Within PBEsol, the band of the Ga-O stretch of OH bonded to Ga (the higher in wavenumber of 2 such; one mode per cell) at the reacting site before the step O-H* + O-AlMe2* → (O)2AlMe* + CH4 (earlier: AlMe3 monomer binds at O-H and loses Me as CH4) on a-InGaZnO4 surface at a coverage of 6.9 OH/nm² (1.2 nm² cell) (remark: one small patch, and a learned potential made the glass) is found to have a mean length of the stretching bonds of 1.788 Å.

Within PBEsol, the band of the S-H stretch of hydrogen-bonded SH2 bonded to Zn (the lower in wavenumber of 2 such; one mode per cell) at the reacting site before the step S-H* + MoO2Cl2 → S-MoO2Cl* + HCl on ZnS(110) (B3 structure) with a partially dissociated H2S layer (1:1 with surface Zn, one-third present as SH + H) (1.2 nm² cell) is found to have a mean length of the stretching bonds of 1.411 Å.

Within r2SCAN+rVV10, the band of the antisymmetric C-H stretch of CH2 bonded to C and three Mo (one mode per cell) at the reacting site after the step ZnEt2 → ZnEt* + Et* on bare Mo(110) (1.1 nm² cell) (remark: the product may have lower forms) is found to have a mean length of the stretching bonds of 1.126 Å and a Cartesian force constant between the bond's two atoms (along the bond) of 22.3 eV/Å².

Within rev-vdW-DF2, the band of the symmetric C-H stretch of CH3 bonded to N (2 modes per cell) at the reacting site before the step (O)2Hf(NEtMe)2* + H2O → (O)2Hf(NEtMe)(OH)* + HNEtMe (earlier: Hf(NEtMe)4 binds at O-H and loses NEtMe as HNEtMe, then the grafted group loses NEtMe as HNEtMe to another O-H) on a-SiO2 surface at a coverage of 4.1 OH/nm² (1.5 nm² cell) (remark: one small patch, and a learned potential made the glass) is found to have a mean length of the stretching bonds of 1.109 Å.